Simulation summary

alpha-ThSi2-type LaSi2 [I41/amd] (temperature: 1200) was studied in PET-MAD corrected by r2SCAN, by classical dynamics, where its mean linear thermal expansion coefficient from 300 to 1200 K by molecular dynamics with a DFT-corrected potential equals 15.3 ×10⁻⁶ K⁻¹. PbMg₈Si₇F₄₈ [R3̄] (temperature: 1200) was studied in PET-MAD corrected by r2SCAN, by classical dynamics, where its mean linear thermal expansion coefficient from 300 to 1200 K by molecular dynamics with a DFT-corrected potential equals 27.9 ×10⁻⁶ K⁻¹.